Simulation summary

Formula; Space group; Case; Functional; Remark; Result
MoRu6Al5; Immm; (001) surface, 12.7 Å film; HISS; -; near-Fermi-level density of states (DOS, window half-width ≈ 0.2 eV) 0.311 states/eV per atom
Al3Cu2Rh; P-3m1, #164; neutral nitrogen interstitial defect (N_i), periodic cell with 36 atoms; SCAN+rVV10; -; near-Fermi-level density of states (DOS, window half-width ≈ 0.4 eV) 0.259 states/eV per atom
CCr3(010) surface; Pnma, #62; 13.2 Å thick layer; DFT (PBEsol); -; workfunction 4.22 eV
Mg3Cd3S4Te2; P3m1; Bi substituting for Te (next to 1 Cd and 3 Mg), 1 in 8; DFT (PBEsol); doubtful: the moment doesn't fit the electron count, so bands are partly filled on this k-mesh; "total spin moment per cell 0.702 Bohr magnetons; largest single-site spin moment (m_max) 0.208 Bohr magnetons"
KPZn(11-20) surface; P-6m2, #187; 10.1 Å thick layer; DFT-LDA; -; calculated Eg (direct) 1.074 eV
half-Heusler VRuSb; F-43m; -; HSE06 hybrid DFT; -; "calculated maximum gap around the Fermi energy 1.208 eV; calculated energy of the lowest unoccupied state relative to the highest occupied state 1.208 eV"
lithium tetraiodogallate; I-4, #82; lead replacing gallium (PbGa), 1 out of 5; DFT-LDA; -; "total spin moment per cell 0.999 Bohr magnetons; largest single-site spin moment (m_max) 0.123 Bohr magnetons"
Ba3Ga2Pt7; C2/m, #12; aluminum replacing platinum (AlPt) (6-fold site), 1 out of 21; r2SCAN meta-GGA; -; "a-axis lattice constant 10.01 Å; b-axis length 5.776 Å; c 9.101 Å; average bond length at the dopant site (6 nearest neighbors) 2.737 Å; relative change in mean atomic volume -0.042 %"
Cu2O5Y2(010) surface; C2/m, #12; 5.8 Å thick layer; MS-B86bl; -; valence band maximum below the vacuum level 3.97 eV
Ta3WS6Te2; P1; P substituting for S (next to 2 Ta and 1 W), 1 in 24; rVV10; -; substitution energy E_sub 2.00 eV
TiCoAl; I4mm; neutral Al vacancy, 27-atom cell; r2SCAN+rVV10; -; near-Fermi-level density of states (DOS, window half-width ≈ 0.4 eV) 0.873 states/eV per atom
Ce4B3C5; Pmm2; -; HSE06 hybrid DFT; -; calculated bandgap 0.00 eV